r²SCAN gives the (01$\bar{1}$2) facet of cesium sodium aluminum fluoride (Cs$_2$NaAl$_3$F$_{12}$) (space group R$\bar{3}$m) (2 F termination above F and, on the other side, Cs termination above 2 F) a mean E$_{surf}$ of 0.58 J/m^2, an E − E$_{VBM}$ of occupied surface states of 0.60 eV and a mean surface stress (f$_{xx}$ + f$_{yy}$)/2 (tension positive) of 0.2 N/m.
HSE gives the (111) BaZn$_2$Si$_2$O$_7$ surface (space group Cmcm) (Ba termination above 2 O, from the bulk band edges) an E$_{vac}$ − E$_{VBM}$ of 6.63 eV.